Computed values

tetragonal BeCdSi₂P₄ [I4̄, #82] was studied in DFT (PBEsol), where its B0 equals 89 GPa. Within MACE-MPA-0 (machine-learned potential), cubic AlNbO₄ [F4̄3m, #216] is found to have a B0 of 81 GPa. tetragonal Rb₂ZnSnTe₄ [I4̄2m, #121] was studied in DFT (PBEsol), where its B0 equals 19 GPa. tetragonal NbRh₂Cu [P4/mmm, #123] was studied in DFT (PBEsol), where its B0 equals 246 GPa. Within PET-OMat-S (machine-learned potential), trigonal In₄PAsSb₂ [P3m1, #156] is found to have a B0 of 42 GPa. Within DFT (PBEsol), orthorhombic Y₃SbSe₂ [Immm, #71] is found to have a B0 of 78 GPa. Within MACE-MPA-0 (machine-learned potential), ZrTa2VSi2 [Cm] is found to have a B0 of 183 GPa. Within DFT (r2SCAN), cubic NbNiCo₄ [F4̄3m, #216] (remark: doubtful) is found to have a B0 of 202 GPa. tetragonal YAu₂Al₂ [I4/mmm, #139] was studied in DFT (PBEsol), where its B0 equals 112 GPa. cubic K₂NbSbO₆ [Fm3̄m, #225] was studied in DFT (PBEsol), where its B0 equals 179 GPa. FrCsRb2Pt2H4 [Amm2] was studied in DFT (PBEsol), where its B0 equals 16 GPa. Within rVV10, NbTiPtSe6 [P3m1] is found to have a B0 of 42 GPa. tetragonal SrAg₂GaGe [I4mm, #107] was studied in DFT (PBEsol), where its B0 equals 69 GPa. Mg2SnPb3As4 [Pm] was studied in DFT (r2SCAN), where its B0 equals 36 GPa. Within PET-OMat-S (machine-learned potential), tetragonal HfZr₃Ni₂ [P4mm, #99] is found to have a B0 of 117 GPa. monoclinic La₆SbAs₃Se₂ [C2, #5] was studied in DFT (PBEsol), where its B0 equals 71 GPa. triclinic CuAg₃In₂ [P1, #1] was studied in PET-OMat-S (machine-learned potential), where its B0 equals 75 GPa. MgZn4S2Se3 [R3m] was studied in MACE-MPA-0 (machine-learned potential), where its B0 equals 59 GPa. tetragonal HfNiCuSi₂ [I4̄m2, #119] was studied in hybrid DFT (HSE06), where its B0 equals 172 GPa. RbLiTeCl6 [P312] was studied in PBEsol+D3 (remark: doubtful: it relaxed to a cell whose proportions differ from the given one's by over 8%), where its B0 equals 16 GPa. rhombohedral CdAlPSe [R3m, #160] was studied in PET-OMAD-S (machine-learned potential), where its B0 equals 66 GPa. monoclinic K₂Cd₂OSe₂ [C2/m, #12] was studied in DFT (PBEsol), where its B0 equals 27 GPa. hexagonal CaZn₂O₃ [P6₃mc, #186] was studied in DFT (PBEsol), where its B0 equals 112 GPa. trigonal Ti₃Ta₃Al₂C₄ [P3m1, #156] was studied in DFT (PBEsol), where its B0 equals 201 GPa.